Task: estimate the r²SCAN+rVV10 result for As4 La1 Y3 [Cmmm, #65].
Answer: cell volume per atom 25.7 Å3/atom